Simulation summary

Sc3Cu4Ge4 [Immm], Li substituting for Cu, 25% Li by LDA => density of states within about 0.4 eV of the Fermi energy 0.274 states/eV per atom
Mg4Pt2Ag [R-3m], Cu substituting for Ag, 1 in 4 by PBEsol => density of states within about 0.4 eV of the Fermi energy 0.341 states/eV per atom
Ni2ZrSi2 [I4/mmm, no. 139], vanadium on the silicon site, 1 out of 10 by HISS => density of states within about 0.4 eV of the Fermi energy 0.370 states/eV per atom
ZrPt2Ag [I4/mmm] by r²SCAN => density of states within about 0.4 eV of the Fermi energy 0.348 states/eV per atom
Sn4GeSi9 [Cm, no. 8], neutral interstitial oxygen (O_i), periodic cell with 42 atoms by HSEsol (remark: doubtful: a reported test of magnetic order or of stability may not show what is said of it) => density of states within about 0.4 eV of the Fermi energy 0.091 states/eV per atom
Cu2GeS3 (copper germanium sulfide) [Imm2, no. 44], bromine on the sulfur site (BrS) (next to 2 Cu and 2 Ge), 1 out of 15 by HSE06 => density of states within about 0.4 eV of the Fermi energy 0.101 states/eV per atom
Ni4Co2La3 [C2/m, no. 12], yttrium on the lanthanum site (YLa) (site 2 of 2), 1 out of 9 by HSE03 => density of states within about 0.4 eV of the Fermi energy 0.535 states/eV per atom
Cu5Mg [F-43m, no. 216] by LDA => density of states within about 0.4 eV of the Fermi energy 0.348 states/eV per atom
RuTiSr2O6 [Fm-3m, no. 225] by LDA (remark: doubtful) => density of states within about 0.4 eV of the Fermi energy 0.497 states/eV per atom
rock-salt TiC [Fm-3m], Re substituting for Ti, 3.7% Re by PBEsol => density of states within about 0.4 eV of the Fermi energy 0.215 states/eV per atom
AlAg2Ca5 [Fmmm, no. 69], tin on the aluminum site (SnAl), 1 out of 4 by SCAN+rVV10 => density of states within about 0.4 eV of the Fermi energy 0.637 states/eV per atom
Hf4Zr3C7 [Cm] by HISS => density of states within about 0.4 eV of the Fermi energy 0.092 states/eV per atom
CuIr [Fddd, no. 70] by HSE06 => density of states within about 0.4 eV of the Fermi energy 0.582 states/eV per atom
Sc2NbZn [P4/mmm], Mo substituting for Nb, 1 in 8 by r²SCAN-L (remark: doubtful: the average over energy may be far from the value at the Fermi level itself, and can even change the other way) => density of states within about 0.4 eV of the Fermi energy 0.919 states/eV per atom
L12 Pt3Mn by TM => density of states within about 0.4 eV of the Fermi energy 0.786 states/eV per atom, DOS spin polarization near EF 27.07 %, maximum atom-resolved spin moment 3.834 Bohr magnetons; vs measured: ordered moment = 3.6 μB (Cu3Au type, for Mn, 77 K, atomically ordered)
W4VCN4 [P3m1, no. 156], neutral tungsten vacancy (Vac_W) (site 4 of 4), periodic cell with 40 atoms by BLYP => density of states within about 0.4 eV of the Fermi energy 0.347 states/eV per atom
Ti5Co6Ni [C2/m], neutral Co-on-Ti antisite (site 1 of 3), 24-atom cell by PBEsol => density of states within about 0.4 eV of the Fermi energy 0.902 states/eV per atom, DOS spin polarization near EF -13.12 %, net μ_spin per cell 1.522 Bohr magnetons, maximum atom-resolved spin moment 0.915 Bohr magnetons
SnAu4Mg3 [Im-3m, no. 229], antimony on the tin site (SbSn), 1 out of 4 by TM => density of states within about 0.4 eV of the Fermi energy 0.290 states/eV per atom
Au4Zr [I4/mmm, no. 139] by HSEsol (remark: doubtful: a reported test of magnetic order or of stability may not show what is said of it) => density of states within about 0.4 eV of the Fermi energy 0.367 states/eV per atom
TiNb2C2 [C2/c] by OFR2 => density of states within about 0.4 eV of the Fermi energy 0.522 states/eV per atom
Ir4PdTi11 [Cc, no. 9], well-separated dopants by r²SCAN => density of states within about 0.4 eV of the Fermi energy 1.071 states/eV per atom
NiRh5Mg2B2 [P4/mbm, no. 127], neutral antisite magnesium on the nickel sublattice (MgNi), periodic cell with 40 atoms by HISS => density of states within about 0.4 eV of the Fermi energy 0.238 states/eV per atom, DOS spin polarization near EF -3.79 %, net μ_spin per cell 5.032 Bohr magnetons, maximum atom-resolved spin moment 1.434 Bohr magnetons
AlCr [P4/nmm, no. 129] by v2-sregTM => density of states within about 0.4 eV of the Fermi energy 0.548 states/eV per atom
Ge7Si4C [Cm], neutral Ge vacancy (site 2 of 7), 36-atom cell by r²SCAN => density of states within about 0.4 eV of the Fermi energy 0.128 states/eV per atom